r2SCAN meta-GGA run on In2Tl2BrCl5 in P1, triclinic finished: hole mass (harmonic mean over directions) = 1.041 m_e, shear modulus (Hill average) = 3.25 GPa, Young's modulus (Hill average) = 9.06 GPa, highest zone-centre vibration of the computed cell = 252.4 cm⁻¹, Poisson's ratio (Hill average) = 0.395, longitudinal speed of sound in a polycrystal = 2.024 km/s
r2SCAN meta-GGA run on AlGaB2As4 in Amm2, orthorhombic finished: hole mass (harmonic mean over directions) = 0.195 m_e